Computed values

When an In atom (neighbours O at 2.10, 2.13, 2.14, 2.22 and 2.24 Å; H at 1.97 Å; nearest metal In at 3.15 Å; 1.97 Å from the defect) at an O vacancy holding one H (charge +1; as H on metal; the missing O was bonded to 3 In; nearest metals In at 2.2 Å, In at 2.5 Å, In at 2.6 Å, In at 2.8 Å and Ga at 3.0 Å) in amorphous indium-gallium oxide (3:1 In:Ga) is calculated with r2SCAN meta-GGA (remark: not checked against measurements; a learned potential made the glass; without the cell's charged background, about 0.2 eV higher per unit of positive charge; with the core hole its sign may differ), the In 1s binding energy shift without final-state effects, relative to the In average in the defect-free film is -0.08 eV and the initial-state chemical shift of the In 1s XPS binding energy from the same atom's defect-free value is 0.25 eV.